{"formula": "P21/m ZrSe3(001) on Fd-3m Ge(100)", "xc": "r²SCAN+rVV10 with HSE06 band edges", "valence offset (film less substrate) [eV]": -0.631, "conduction offset (film less substrate) [eV]": -0.356}
{"formula": "Pm-3m FeRh(100) on P-3m1 Ta2C(01-11)", "xc": "r²SCAN+rVV10", "work of separation [J/m²]": 4.67, "shortest distance across [Å]": 2.13, "contact potential [eV]": -0.192}